Task: estimate the mBEEF result for TaVCrRu (P4mm).
Answer: calculated band gap 0.00 eV

Task: estimate the r²SCAN+rVV10 result for V2Hf2N3 (I4/mmm) (remark: doubtful: it includes the strain energy of another functional's geometry).
Answer: heat of formation -1.52 eV/atom

Task: estimate the PET-MAD-S 1.6 (machine-learned potential) result for Na2RbAs (Fm-3m).
Answer: heat of formation -0.47 eV/atom

Task: estimate the PET-OMat-S (machine-learned potential) result for MoWO6 (P-1).
Answer: V/N 14.0 Å³/atom

Q: What does PET-OMat-S (machine-learned potential) give for TaNb2N3 (P-62c)?
A: The highest phonon frequency at q = 0 for the cell used in the calculation is 669.3 cm-1 and the E_mix (ref. TaN and NbN, both P-62m) is -9.185 meV atom⁻¹.

Q: What does PBEsol give for BiBaAsO6 (P312)?
A: The modulus of rigidity (Hill average) is 38.33 GPa, the Young's modulus (Voigt–Reuss–Hill average) is 100.9 GPa, the elastic stiffness constant C11 is 189.1 GPa, the elastic stiffness constant C12 is 97.42 GPa and the elastic stiffness constant C13 is 49.25 GPa.

Task: estimate the PET-OMAD-S (machine-learned potential) result for PbSnBe2P4 (I-4).
Answer: modulus of rigidity (Hill average) 40.82 GPa, Young's modulus (Voigt–Reuss–Hill average) 102.9 GPa, elastic stiffness constant C11 109.0 GPa, elastic stiffness constant C12 53.76 GPa, elastic stiffness constant C13 52.64 GPa and elastic stiffness constant C33 108.3 GPa

Q: What does HSE06+D3(BJ) give for PdNO2F6 (Cmmm) (at 1.5 GPa)?
A: The lowest ω_opt(Γ) (< 0 if imaginary) is -533.6 cm-1.

Task: estimate the r2SCAN result for TiRh2Al (I4/mmm) (remark: doubtful).
Answer: basal-plane Drude plasma energy ħω_p 1.635 eV

Task: estimate the HSE06 result for Al3InAsBi3 (Pmm2).
Answer: calculated band gap 0.16 eV

Task: estimate the rev-vdW-DF2 result for InAuNi2 (P4/mmm).
Answer: heat of formation -0.12 eV/atom

Q: What does PBEsol+D3(BJ) give for KNa2Bi (Fm-3m) (on the lattice of KNa2Sb)?
A: The calculated band gap is 0.41 eV.

Q: What does PBEsol+DMFT give for RhCaO6I (P312)?
A: The highest long-lived on-site d-electron moment in the paramagnetic (PM) phase is 0.000 μ_B and the largest equal-time local magnetic moment of any d shell is 1.046 μ_B.

Q: What does r2SCAN give for Sc2N (R-3m)?
A: The V/N is 16.0 Å³/atom.

Q: What does HSE06 give for Y3FeNi2 (P4/mmm)?
A: The heat of formation is -0.03 eV/atom.

Q: What does PET-OMat-S (machine-learned potential) give for W3Ta2CN4 (P-6m2)?
A: The elastic stiffness constant C44 is 98.73 GPa, the VRH Poisson's ratio is 0.310, the aggregate compressional wave velocity VP is 5.904 km s⁻¹, the transverse sound velocity vt of the polycrystalline aggregate is 3.099 km s⁻¹ and the Debye temperature (elastic) is 468.1 K.